Within HSE06, intermetallic MgHfPt₂ (Fm3̄m, cubic) is found to have an atomic volume of 16.9 Å3/atom.